Computed values

Crystal & Symmetry & Case & Functional & Result \\
\hline
monoclinic Sc₂Se₃ & C2/c, no. 15 & at 600 K & DFT (r2SCAN) & lattice heat conductivity 2.0 W/(m·K); κ_lat without phonon-isotope scattering 2.0 W/(m·K); lattice thermal conductivity at a crystallite size of 100 nm 1.5 W/(m·K); lattice heat diffusivity 1.2 mm²/s; constant-volume heat capacity 1.69 MJ/(m³ K); heat-capacity-weighted anharmonic linewidth-to-frequency ratio in percent 3.8 \\
η-carbide W₆Ni₆C & - & - & DFT (r2SCAN) & Eliashberg coupling constant λ 0.34; Σλ_ν/λ for the three lowest phonon branches (ν = 1–3) 3 %; superconducting transition temperature 0.00 K; superconducting critical temperature Tc (anisotropic calculation) 0.00 K; γ (with electron-phonon mass enhancement) 33 mJ/(K² mol of formula units); electronic density of states N(EF) for both spin directions 0.79 per eV per atom \\